Calculated properties

| Crystal | Symmetry | Case | Theory | Result |
|---|---|---|---|---|
| magnesium mercury selenide MgHg2Se3 | Imm2, no. 44 | nickel replacing magnesium (Ni_Mg), under the most favorable growth conditions for the defect | r2SCAN+rVV10 with HSE06 band edges | formation energy with Fermi level in mid gap 0.50 eV |
| hafnium aluminum germanide HfAl2Ge | I4/mmm, no. 139 | (101) surface, outermost layer Ge, subsurface Al | r2SCAN | work function 4.38 eV |